First-principles data

With DFT-HSE06, we obtain for strontium stannate (SrSnO3) (space group Imma) a theoretical band gap of 3.49 eV. When SrSnO3 (Pnma) is measured, the band gap is 4.16 eV.
With DFT-HSE06, we obtain for Ca4Bi2O (space group I4/mmm) (+1% uniaxial strain along [100]) a theoretical band gap of 1.46 eV.
With DD-RSH-CAM, we obtain for Mg2RuH6 (space group Fm-3m) (external pressure of 3 GPa) (remark: doubtful: the k-points may have missed a band edge, or a crossing of bands) a theoretical band gap of 5.34 eV.
With DFT-HSE06, we obtain for SrPdO3 (space group P63/mmc) a theoretical band gap of 3.17 eV.